Relaxed structures from a DFT study of these cases:
- an As vacancy with added O near the interface of Al2O3 on Ga-terminated GaAs(001)
- an As vacancy near the interface of Al2O3 on Ga-terminated GaAs(001)

They can include metastable forms and reference structures, such as a clean host or a free molecule. Learned potentials proposed many of the starting structures, and made any amorphous part.

A periodic cell (Al56As47Ga56H2O96, net moment 1 μB), relaxed in r2SCAN:
257
Lattice="11.3358 0 0 0 11.3358 0 -0.0466 0.1965 31.2178" pbc="T T T"
Ga 8.665 8.699 0.167
Ga 2.576 8.828 0.242
Ga 8.163 2.742 0.27
O 1.733 4.095 0.251
Ga 5.792 5.514 0.329
Ga 0.129 11.266 0.317
Ga 5.266 0.479 0.49
Ga 2.863 2.912 0.982
As 9.806 4.305 1.396
As 1.25 7.169 1.483
As 7.051 7.286 1.494
As 4.091 10.077 1.714
As 9.88 10.08 1.742
As 1.326 1.355 1.919
As 6.949 1.477 1.886
As 4.356 4.464 1.958
Ga 8.448 5.764 2.924
Ga 11.213 2.989 3.002
Ga 2.683 5.867 3.048
Ga 5.598 8.634 3.015
Ga 11.282 8.559 3.057
Ga 8.433 0.066 3.207
Ga 2.77 0.037 3.305
Ga 5.687 2.994 3.338
As 9.823 1.596 4.516
As 1.307 4.385 4.465
As 9.829 7.16 4.456
As 4.142 7.265 4.473
As 4.179 1.546 4.622
As 7.114 4.469 4.577
As 1.299 9.958 4.592
As 6.973 9.998 4.553
Ga 11.233 0.136 5.92
Ga 5.572 5.848 5.902
Ga 11.246 5.79 5.922
Ga 8.423 8.576 5.921
Ga 5.593 0.127 6.008
Ga 2.716 2.988 5.952
Ga 8.454 2.993 5.985
Ga 2.76 8.618 5.989
As 4.161 4.426 7.33
As 9.822 10.045 7.332
As 1.299 1.55 7.361
As 7.008 1.588 7.385
As 9.848 4.4 7.397
As 1.322 7.209 7.374
As 6.978 7.223 7.371
As 4.143 10.061 7.406
Ga 2.704 0.145 8.809
Ga 8.424 0.138 8.76
Ga 5.566 3.025 8.78
Ga 11.234 2.96 8.799
Ga 2.76 5.822 8.781
Ga 8.396 5.806 8.791
Ga 5.578 8.656 8.798
Ga 11.246 8.657 8.785
As 9.806 1.541 10.22
As 4.14 1.592 10.167
As 1.33 4.398 10.157
As 9.81 7.241 10.189
As 4.147 7.265 10.22
As 7.01 10.082 10.178
As 6.969 4.439 10.251
As 1.284 10.073 10.269
Ga 5.583 0.184 11.55
Ga 2.708 2.993 11.581
Ga 8.373 2.956 11.626
Ga 11.263 5.819 11.563
Ga 8.403 8.662 11.611
Ga 11.175 0.149 11.714
Ga 5.573 5.916 11.684
Ga 2.735 8.657 11.683
As 9.851 4.386 12.947
As 1.315 1.601 13.039
As 4.095 4.447 12.965
As 4.203 10.16 13.008
As 6.908 1.569 13.058
As 1.275 7.214 13.051
As 6.973 7.408 13.134
As 9.723 10.031 13.145
Ga 8.468 5.853 14.288
Ga 2.801 0.23 14.418
Ga 5.43 3.035 14.393
Ga 11.213 3.004 14.446
Ga 2.761 5.841 14.451
Ga 11.243 8.643 14.522
Ga 8.122 11.347 14.537
Ga 5.622 8.992 14.64
As 6.98 4.475 15.574
O 6.666 10.505 15.593
As 9.789 1.426 15.786
As 1.556 9.991 15.762
As 1.361 4.331 15.948
As 9.853 7.08 15.867
As 4.107 7.359 15.852
As 4.084 1.679 15.959
Ga 8.218 2.899 16.853
Ga 0.176 0.154 16.995
Ga 5.853 0.348 16.978
Ga 5.633 5.882 17.018
Ga 0.172 5.958 17.35
Ga 8.289 8.082 17.517
Ga 2.356 2.705 17.6
Ga 2.694 8.54 17.648
O 7.021 1.687 17.794
O 0.98 7.635 17.913
H 4.933 4.843 17.967
O 6.72 7.117 17.978
O 1.269 1.209 18.187
O 8.721 3.631 18.444
O 11.205 10.335 18.452
O 4.969 11.056 18.494
O 4.334 8.256 18.669
O 11.283 5.014 18.928
Al 11.198 8.627 18.874
O 2.832 3.853 18.989
O 9.601 7.792 18.974
O 2.391 9.959 19.164
Al 7.58 2.353 19.448
Al 1.153 11.243 19.548
Al 5.87 7.533 19.553
Al 10.053 3.814 19.678
Al 4.066 9.63 19.767
Al 5.278 0.69 19.902
O 6.422 3.716 20.031
Al 4.414 3.986 20.054
Al 1.408 4.69 20.136
O 4.964 5.981 20.242
O 6.971 0.679 20.252
O 9.156 2.25 20.295
O 1.909 6.536 20.294
O 0.364 3.107 20.369
O 7.38 6.837 20.428
O 6.109 9.212 20.449
O 4.402 2.133 20.53
Al 8.924 7.598 20.629
O 0.115 8.597 20.648
Al 7.265 5.118 20.801
O 10.936 11.251 20.782
O 9.085 4.852 20.873
O 1.906 0.832 21
Al 3.499 6.63 21.033
O 4.352 10.961 21.032
O 8.789 9.305 21.105
O 3.853 8.386 21.17
Al 7.369 10.44 21.183
O 3.12 4.575 21.267
Al 9.764 1.084 21.357
Al 0.621 7.026 21.44
Al 10.455 9.762 21.597
Al 3.499 1.077 21.696
Al 0.936 2.145 21.691
O 0.357 5.237 21.679
O 9.951 7.087 22.068
O 8.58 0.198 22.214
Al 5.078 9.178 22.238
Al 10.037 5.201 22.408
O 6.779 5.131 22.518
O 10.789 1.789 22.637
O 2.142 2.744 22.848
O 6.494 10.267 22.824
O 3.562 6.5 22.907
Al 2.974 4.443 23.032
O 6.077 7.8 23.038
O 1.083 7.627 23.055
O 6.693 2.061 23.25
O 9.05 3.805 23.328
Al 5.409 6.114 23.315
O 10.776 9.656 23.339
O 4.02 0.792 23.371
Al 7.26 3.738 23.515
O 4.635 4.326 23.608
O 3.762 9.36 23.584
Al 7.675 0.304 23.747
Al 10.686 7.572 23.846
Al 2.684 7.873 23.804
Al 9.869 2.409 24.017
O 10.656 5.777 24.047
Al 7.167 8.811 24.089
Al 5.338 1.567 24.245
O 1.523 0.658 24.28
Al 3.101 10.859 24.415
Al 0.407 10.642 24.477
Al 1.555 2.552 24.618
O 2.045 4.426 24.583
O 8.265 10.151 24.563
O 8.796 7.771 24.687
O 8.771 1.355 24.843
O 11.172 3.044 24.987
O 1.792 9.653 25.003
O 5.3 6.237 25.072
O 6.431 0.458 25.197
O 6.819 4.165 25.157
Al 5.003 4.406 25.393
Al 10.886 4.764 25.425
O 4.67 2.598 25.483
O 2.36 7.155 25.493
Al 9.506 9.354 25.502
O 11.042 8.14 25.585
O 6.123 8.918 25.614
O 10.632 10.752 25.83
O 4.001 11.364 25.898
Al 2.262 5.433 26.041
Al 1.36 8.44 26.232
O 9.399 5.1 26.346
Al 5.851 7.297 26.329
Al 7.797 1.125 26.418
O 2.037 2.274 26.381
Al 5.656 10.491 26.36
Al 8.966 7.071 26.507
Al 3.708 1.688 26.588
Al 7.605 4.54 26.712
O 3.775 4.819 26.658
O 0.639 5.205 26.762
O 7.341 6.473 26.808
O 7.933 2.756 27.045
O 8.885 8.889 27.094
O 4.617 7.209 27.582
Al 10.547 11.068 27.559
O 6.684 11.468 27.608
O 9.081 0.662 27.81
Al 0.871 2.283 27.777
O 6.066 4.5 27.815
O 2.094 9 27.761
O 4.828 9.818 27.84
O 0.707 0.539 28.029
O 10.681 3.14 28.003
O 9.939 6.894 28.008
Al 10.402 5.153 28.114
O 4.359 1.653 28.203
Al 4.522 5.512 28.262
Al 9.021 2.633 28.439
Al 3.751 8.513 28.395
O 11.013 9.681 28.521
O 8.641 4.491 28.769
Al 9.659 8.531 28.767
Al 4.839 11.292 28.769
Al 1.43 10.34 28.924
O 1.871 2.831 29.121
O 3.042 5.378 29.117
Al 7.697 11.441 29.218
Al 6.966 4.852 29.301
O 3.032 11.28 29.297
Al 3.149 1.71 29.527
O 0.103 5.34 29.591
O 5.697 6.033 29.731
O 8.423 9.827 29.711
Al 1.719 4.572 29.791
O 8.285 1.833 29.888
O 3.518 8.479 30.077
O 6.012 11.44 30.088
H 10.778 0.966 30.395
O 9.784 7.719 30.479
O 1.175 10.149 30.712
O 6.904 4.226 30.939
O 3.944 1.98 31.052
Ga 10.861 6.256 31.147

A periodic cell (Al56As47Ga56H2O96, net moment 1 μB), relaxed in r2SCAN:
257
Lattice="11.3358 0 0 0 11.3358 0 -0.0466 0.1965 31.2178" pbc="T T T"
Ga 8.659 8.693 0.166
Ga 2.574 8.818 0.24
Ga 8.159 2.736 0.271
O 1.73 4.085 0.256
Ga 5.787 5.501 0.332
Ga 0.125 11.252 0.318
Ga 5.263 0.467 0.491
Ga 2.857 2.899 0.985
As 9.805 4.291 1.392
As 1.251 7.154 1.481
As 7.051 7.268 1.493
As 4.092 10.058 1.712
As 9.88 10.062 1.745
As 1.324 1.335 1.919
As 6.95 1.46 1.884
As 4.355 4.444 1.961
Ga 8.444 5.741 2.922
Ga 11.206 2.966 2.998
Ga 2.678 5.843 3.045
Ga 5.593 8.607 3.011
Ga 11.279 8.535 3.056
Ga 8.43 0.044 3.206
Ga 5.684 2.968 3.337
Ga 2.767 11.347 3.301
As 9.824 1.568 4.515
As 1.304 4.355 4.46
As 9.828 7.13 4.452
As 4.14 7.233 4.472
As 6.971 9.965 4.542
As 4.178 1.514 4.619
As 7.114 4.439 4.574
As 1.299 9.928 4.589
Ga 11.233 0.102 5.918
Ga 2.709 2.95 5.944
Ga 5.567 5.808 5.899
Ga 11.241 5.753 5.915
Ga 8.417 8.543 5.912
Ga 5.589 0.082 5.997
Ga 8.451 2.961 5.983
Ga 2.755 8.581 5.985
As 4.158 4.376 7.324
As 9.819 10.005 7.322
As 1.301 1.51 7.361
As 7.011 1.533 7.369
As 9.85 4.363 7.396
As 1.315 7.166 7.366
As 6.976 7.184 7.362
As 4.141 10.019 7.401
Ga 2.702 0.095 8.807
Ga 8.431 0.099 8.756
Ga 5.556 2.946 8.758
Ga 11.23 2.916 8.8
Ga 2.748 5.769 8.767
Ga 8.394 5.77 8.784
Ga 5.574 8.608 8.791
Ga 11.233 8.609 8.772
As 4.148 1.519 10.177
As 9.811 1.493 10.225
As 1.33 4.346 10.157
As 6.974 4.351 10.199
As 4.134 7.211 10.201
As 9.804 7.204 10.194
As 7.014 10.034 10.166
As 1.26 10.031 10.254
Ga 5.619 0.124 11.565
Ga 2.704 2.919 11.574
Ga 8.364 2.9 11.623
Ga 5.551 5.785 11.595
Ga 11.26 5.776 11.556
Ga 2.696 8.602 11.647
Ga 8.417 8.658 11.618
Ga 11.167 0.095 11.736
As 9.862 4.327 12.933
As 4.087 4.373 12.947
As 6.995 7.232 13.012
As 4.178 10.094 12.987
As 1.334 1.534 13.056
As 6.928 1.521 13.073
As 1.271 7.16 13.052
As 9.704 10.022 13.193
Ga 8.492 5.776 14.297
Ga 5.284 8.402 14.306
Ga 5.427 2.975 14.388
Ga 11.235 2.97 14.446
Ga 2.704 5.706 14.44
Ga 2.838 0.187 14.469
Ga 11.238 8.603 14.519
Ga 8.167 11.403 14.659
As 6.984 4.423 15.564
As 9.848 1.471 15.824
As 1.558 9.955 15.776
As 9.827 7.069 15.868
As 3.997 7.16 15.913
O 6.931 10.742 15.858
As 4.106 1.655 15.994
As 1.323 4.301 15.962
Ga 8.255 2.923 16.9
Ga 0.203 0.16 17.005
Ga 5.944 0.41 17.042
Ga 5.66 5.793 17.048
Ga 0.16 5.974 17.35
Ga 8.251 8.092 17.512
Ga 2.373 2.708 17.604
Ga 2.661 8.595 17.689
O 7.024 1.793 17.87
O 0.96 7.655 17.92
H 5 4.734 18.013
O 6.696 7.086 17.972
O 1.288 1.215 18.198
O 8.739 3.707 18.471
O 11.214 10.349 18.461
O 4.983 11.114 18.531
O 4.335 8.312 18.622
O 11.296 5.05 18.939
Al 11.171 8.642 18.878
O 2.831 3.88 18.985
O 9.583 7.804 18.975
O 2.409 9.991 19.177
Al 7.586 2.419 19.494
Al 5.854 7.556 19.538
Al 1.16 11.261 19.562
Al 10.069 3.86 19.695
Al 4.116 9.694 19.739
Al 5.291 0.746 19.936
Al 4.416 4.03 20.047
O 6.432 3.76 20.079
Al 1.42 4.721 20.139
O 4.942 6.014 20.215
O 6.982 0.725 20.286
O 9.168 2.299 20.317
O 1.909 6.573 20.296
O 0.375 3.139 20.376
O 7.365 6.874 20.435
O 6.112 9.253 20.421
O 4.402 2.179 20.552
Al 8.917 7.622 20.634
O 0.104 8.623 20.649
Al 7.277 5.161 20.823
O 10.938 11.278 20.785
O 9.093 4.9 20.888
O 1.909 0.854 21.01
Al 3.497 6.671 21.032
O 3.879 8.418 21.14
O 8.786 9.331 21.105
O 4.366 10.998 21.055
Al 7.373 10.471 21.18
O 3.116 4.609 21.266
Al 9.77 1.114 21.362
Al 0.62 7.057 21.441
Al 10.448 9.791 21.602
Al 3.498 1.113 21.711
Al 0.942 2.171 21.693
O 0.36 5.269 21.685
O 9.948 7.119 22.079
O 8.597 0.217 22.223
Al 5.073 9.219 22.23
Al 10.043 5.234 22.42
O 6.787 5.174 22.537
O 10.797 1.817 22.642
O 2.154 2.763 22.849
O 6.501 10.294 22.821
O 3.566 6.538 22.904
Al 2.976 4.467 23.03
O 6.072 7.835 23.035
O 1.085 7.657 23.056
O 6.699 2.089 23.254
O 9.054 3.832 23.335
Al 5.408 6.15 23.321
O 10.775 9.679 23.343
O 4.022 0.821 23.384
Al 7.263 3.768 23.52
O 4.636 4.358 23.608
O 3.757 9.39 23.575
Al 7.681 0.327 23.748
Al 10.687 7.6 23.847
Al 2.683 7.903 23.807
Al 9.872 2.432 24.02
O 10.662 5.805 24.056
Al 7.165 8.836 24.088
Al 5.346 1.594 24.249
O 1.524 0.679 24.284
Al 3.102 10.885 24.418
Al 0.408 10.662 24.481
Al 1.559 2.573 24.62
O 2.047 4.448 24.582
O 8.263 10.173 24.57
O 8.795 7.792 24.691
O 8.775 1.376 24.846
O 11.177 3.066 24.989
O 1.795 9.672 25.005
O 5.302 6.263 25.076
O 6.434 0.48 25.199
O 6.819 4.186 25.163
Al 5.004 4.432 25.394
Al 10.889 4.785 25.428
O 4.673 2.623 25.487
O 2.362 7.176 25.493
Al 9.505 9.374 25.506
O 11.043 8.162 25.587
O 6.123 8.938 25.615
O 10.633 10.77 25.834
O 4.003 11.383 25.904
Al 2.264 5.454 26.04
Al 1.36 8.458 26.234
O 9.4 5.113 26.349
Al 5.856 7.317 26.336
Al 7.8 1.141 26.419
O 2.041 2.293 26.383
Al 5.656 10.509 26.36
Al 8.968 7.087 26.508
Al 3.712 1.709 26.591
Al 7.606 4.555 26.716
O 3.776 4.841 26.66
O 0.643 5.223 26.765
O 7.344 6.49 26.813
O 7.935 2.771 27.048
O 8.886 8.904 27.098
O 4.622 7.221 27.589
Al 10.549 11.08 27.562
O 6.684 11.482 27.61
O 9.081 0.672 27.811
Al 0.873 2.294 27.777
O 6.068 4.513 27.817
O 2.096 9.013 27.763
O 4.829 9.83 27.838
O 0.71 0.55 28.031
O 10.683 3.151 28.004
O 9.945 6.907 28.007
Al 10.405 5.166 28.115
O 4.359 1.665 28.207
Al 4.525 5.524 28.268
Al 9.023 2.644 28.441
Al 3.753 8.527 28.395
O 11.014 9.693 28.524
O 8.644 4.502 28.775
Al 9.661 8.541 28.77
Al 4.841 11.304 28.767
Al 1.432 10.349 28.924
O 1.871 2.836 29.125
O 3.051 5.377 29.13
Al 7.698 11.446 29.218
Al 6.967 4.856 29.305
O 3.034 11.285 29.296
Al 3.148 1.715 29.529
O 0.108 5.345 29.593
O 5.701 6.038 29.738
O 8.423 9.831 29.714
Al 1.722 4.574 29.798
O 8.287 1.837 29.888
O 3.52 8.477 30.076
O 6.012 11.442 30.087
H 10.771 0.952 30.399
O 9.782 7.72 30.48
O 1.177 10.144 30.712
O 6.898 4.217 30.938
O 3.942 1.971 31.057
Ga 10.857 6.254 31.147

A periodic cell (Al56As47Ga56H2O96, charge -1), relaxed in r2SCAN:
257
Lattice="11.3358 0 0 0 11.3358 0 -0.0466 0.1965 31.2178" pbc="T T T"
Ga 8.656 8.69 0.162
Ga 2.583 8.812 0.237
Ga 8.163 2.731 0.268
O 1.72 4.065 0.262
Ga 5.795 5.481 0.325
Ga 0.126 11.238 0.319
Ga 5.269 0.459 0.489
Ga 2.856 2.885 0.99
As 9.811 4.282 1.384
As 1.259 7.143 1.476
As 7.056 7.248 1.483
As 4.103 10.044 1.709
As 9.883 10.044 1.743
As 1.328 1.315 1.917
As 6.96 1.446 1.88
As 4.361 4.426 1.955
Ga 8.446 5.721 2.919
Ga 11.206 2.945 2.993
Ga 2.68 5.82 3.042
Ga 5.598 8.578 3.004
Ga 11.281 8.514 3.055
Ga 8.432 0.021 3.207
Ga 5.685 2.945 3.336
Ga 2.769 11.324 3.3
As 9.83 7.104 4.446
As 9.832 1.541 4.508
As 1.309 4.324 4.451
As 4.147 7.203 4.463
As 6.979 9.926 4.533
As 4.182 1.485 4.614
As 7.117 4.414 4.57
As 1.304 9.902 4.585
Ga 11.235 0.072 5.921
Ga 2.709 2.914 5.946
Ga 11.239 5.718 5.905
Ga 5.566 5.775 5.902
Ga 8.421 8.508 5.923
Ga 8.453 2.926 5.976
Ga 2.759 8.544 5.977
Ga 5.59 11.371 5.982
As 7.02 1.474 7.338
As 4.162 4.332 7.321
As 1.32 7.124 7.344
As 9.828 9.972 7.325
As 1.306 1.471 7.365
As 9.852 4.326 7.383
As 6.975 7.145 7.367
As 4.144 9.978 7.388
Ga 5.562 2.866 8.73
Ga 8.432 0.062 8.763
Ga 11.231 2.885 8.799
Ga 2.741 5.727 8.759
Ga 8.387 5.711 8.788
Ga 5.571 8.575 8.798
Ga 11.253 8.565 8.766
Ga 2.702 11.372 8.814
As 4.161 1.454 10.165
As 9.813 1.465 10.224
As 6.976 4.24 10.169
As 1.33 4.306 10.157
As 4.121 7.166 10.182
As 9.81 7.162 10.16
As 7.012 10.006 10.168
As 1.281 9.962 10.264
Ga 5.53 5.683 11.513
Ga 11.243 5.742 11.55
Ga 2.709 2.848 11.553
Ga 8.399 8.58 11.595
Ga 5.603 11.4 11.605
Ga 8.378 2.855 11.67
Ga 2.733 8.548 11.702
Ga 11.176 11.387 11.707
As 4.056 4.321 12.913
As 6.981 7.072 12.854
As 1.348 1.464 13.034
As 9.877 4.301 12.966
As 4.256 9.977 13.04
As 6.925 1.467 13.134
As 1.242 7.11 13.058
As 9.706 9.983 13.149
Ga 8.524 5.824 14.298
Ga 2.889 0.133 14.431
Ga 11.291 2.937 14.443
Ga 5.447 3.021 14.392
Ga 2.53 5.502 14.434
Ga 5.604 8.395 14.38
Ga 11.223 8.586 14.52
Ga 8.282 11.389 14.684
As 6.995 4.489 15.598
As 4.021 6.97 15.595
As 9.871 1.492 15.829
As 1.579 9.944 15.761
As 4.114 1.674 15.938
As 9.538 7.407 15.897
As 1.06 4.388 16.04
Ga 7.186 8.684 16.228
O 7.26 10.693 16.197
Ga 8.248 2.948 16.913
Ga 0.185 0.122 17.002
Ga 5.955 0.478 17.035
Ga 5.673 5.977 17.024
Ga 2.836 8.242 17.249
Ga 2.249 2.773 17.535
O 6.516 7.61 17.701
Ga 10.952 6.494 17.754
O 7.004 1.831 17.871
O 1.139 7.706 17.908
O 1.236 1.266 18.174
H 5.087 5.11 18.178
O 4.97 11.067 18.369
O 8.626 3.729 18.511
O 11.065 10.461 18.491
O 4.084 8.355 18.66
O 11.174 5.032 18.891
Al 0.371 8.876 19.048
O 2.773 3.78 19.071
O 10.238 7.675 19.093
O 1.961 9.992 19.404
Al 7.471 2.434 19.521
Al 6.01 7.778 19.453
Al 0.962 0.131 19.603
Al 9.922 3.905 19.735
Al 5.275 0.417 19.887
Al 3.524 9.452 19.905
Al 1.249 4.731 20.023
Al 4.363 3.657 20.072
O 6.266 3.769 20.073
O 7.58 6.956 20.066
O 6.946 0.634 20.283
O 5.275 6.337 20.344
O 1.973 6.446 20.345
O 9.029 2.35 20.396
O 0.265 3.139 20.351
O 4.414 1.915 20.492
Al 9.134 7.61 20.468
O 6.159 9.253 20.516
Al 7.016 5.377 20.709
O 10.885 11.359 20.83
O 8.987 4.978 20.888
O 0.305 8.727 20.861
O 1.846 0.962 21.027
Al 3.633 6.524 21.02
O 8.881 9.322 20.995
O 4.199 10.795 21.003
Al 7.445 10.426 21.198
O 3.518 4.612 21.306
O 3.738 8.324 21.26
Al 9.713 1.178 21.402
Al 0.67 7.054 21.484
O 0.318 5.257 21.646
Al 10.481 9.825 21.634
Al 3.462 0.972 21.666
Al 0.901 2.281 21.724
O 10.002 7.159 22.066
O 8.605 0.185 22.244
Al 5.08 9.2 22.184
Al 9.977 5.281 22.39
O 6.769 5.254 22.493
O 10.762 1.883 22.664
O 2.125 2.889 22.839
O 6.505 10.298 22.829
O 3.597 6.461 22.952
Al 3.091 4.496 23.053
O 1.12 7.607 23.122
O 6.062 7.851 23.059
O 6.701 2.12 23.229
O 4.026 0.822 23.341
O 9.024 3.88 23.33
Al 5.438 6.164 23.362
O 10.767 9.705 23.393
Al 7.229 3.825 23.465
O 3.764 9.393 23.589
O 4.723 4.318 23.687
Al 7.667 0.35 23.751
Al 10.705 7.618 23.841
Al 2.737 7.87 23.789
Al 9.848 2.505 24.043
O 10.643 5.824 24.039
Al 7.153 8.871 24.096
Al 5.336 1.645 24.218
O 1.535 0.734 24.253
Al 3.105 10.893 24.419
Al 0.414 10.723 24.492
Al 1.569 2.64 24.613
O 2.107 4.488 24.601
O 8.247 10.209 24.599
O 8.803 7.827 24.688
O 8.77 1.408 24.844
O 11.185 3.117 24.992
O 1.787 9.744 25.042
O 5.325 6.275 25.117
O 6.418 0.518 25.183
O 6.87 4.216 25.151
Al 10.916 4.837 25.419
O 4.704 2.626 25.521
Al 5.06 4.436 25.466
O 2.41 7.217 25.51
Al 9.522 9.407 25.482
O 11.053 8.166 25.598
O 6.126 8.96 25.629
O 10.635 10.809 25.84
O 4 11.401 25.897
Al 2.299 5.493 26.051
Al 1.375 8.487 26.222
Al 5.656 10.539 26.348
Al 7.796 1.169 26.407
O 2.045 2.313 26.377
O 9.434 5.142 26.356
Al 5.883 7.342 26.36
Al 9.003 7.129 26.501
Al 3.711 1.718 26.593
Al 7.651 4.587 26.701
O 3.79 4.857 26.697
O 0.668 5.264 26.763
O 7.381 6.524 26.824
O 7.95 2.795 27.049
O 8.917 8.939 27.093
O 4.642 7.242 27.609
Al 10.55 11.096 27.567
O 6.689 11.504 27.597
O 9.084 0.692 27.815
Al 0.882 2.309 27.771
O 6.088 4.54 27.785
O 2.099 9.026 27.769
O 4.83 9.854 27.83
O 0.715 0.566 28.034
O 10.698 3.169 28.001
O 9.963 6.932 28.012
Al 10.424 5.19 28.108
O 4.359 1.675 28.211
Al 4.536 5.546 28.285
Al 9.038 2.657 28.438
Al 3.759 8.549 28.392
O 11.02 9.717 28.538
O 8.663 4.518 28.773
Al 9.672 8.56 28.769
Al 4.844 11.319 28.766
Al 1.435 10.36 28.926
O 1.88 2.848 29.121
O 3.079 5.382 29.176
Al 7.707 11.458 29.206
Al 6.982 4.856 29.288
O 3.036 11.293 29.299
Al 3.15 1.721 29.532
O 0.125 5.358 29.591
O 5.722 6.037 29.733
O 8.425 9.839 29.711
Al 1.733 4.579 29.808
O 8.297 1.847 29.883
O 3.539 8.486 30.074
O 6.021 11.45 30.079
H 10.768 0.938 30.402
O 9.788 7.727 30.479
O 1.188 10.139 30.713
O 6.896 4.199 30.917
O 3.947 1.966 31.059
Ga 10.861 6.259 31.144
